Calculated properties

Crystal; Space group; Case; Method; Result
Cd2SSe; R3m; (11-20) surface, 6.4 Å film; HSE06@PBE; electron affinity χ 4.0 eV
zinc-blende HgTe; -; (110) face, 11.8 Å thin film; GGA-PBE; surface energy γ 0.1 J/m2